Relaxed structures from a DFT study of the gas-phase protolysis Hf(CH3O)3F + CH3OH → Hf(CH3O)4 + HF

They can include metastable forms and fragments. Learned potentials proposed many of the starting structures.

A free molecule (3 C, 1 F, 9 H, 1 Hf and 3 O atoms, singlet), relaxed in ωB97X-D3(BJ):
17
pbc="F F F"
Hf -0.454 -0.66 -0.331
C -1.327 -0.153 2.828
H -1.717 0.873 2.947
H -2.104 -0.859 3.169
H -0.445 -0.266 3.483
O -0.989 -0.402 1.497
C 2.788 -1.35 -0.458
H 2.99 -2.339 -0.903
H 3.213 -1.336 0.561
H 3.311 -0.586 -1.061
O 1.416 -1.098 -0.424
C -1.049 2.101 -2.071
H -0.107 2.487 -2.497
H -1.759 1.928 -2.899
H -1.473 2.876 -1.408
O -0.823 0.918 -1.365
F -1.471 -2.134 -1.068

The reactants' complex (4 C, 1 F, 13 H, 1 Hf and 4 O atoms, singlet), relaxed in ωB97X-D3(BJ):
23
pbc="F F F"
Hf 0.341 0.211 0.33
C 2.719 2.259 -0.724
H 2.243 3.242 -0.89
H 3.202 1.948 -1.669
H 3.509 2.382 0.038
O 1.781 1.315 -0.315
C 1.137 -1.405 -2.245
H 1.668 -2.374 -2.229
H 0.462 -1.403 -3.12
H 1.887 -0.606 -2.388
O 0.408 -1.225 -1.057
C -2.554 1.696 0.321
H -2.85 2.157 -0.638
H -2.801 2.406 1.13
H -3.16 0.783 0.466
O -1.19 1.401 0.328
F 0.968 -0.287 2.113
C -1.357 -2.127 2.132
H -2.166 -2.873 2.104
H -0.404 -2.601 2.409
H -1.594 -1.358 2.878
O -1.256 -1.464 0.866
H -0.991 -2.078 0.161
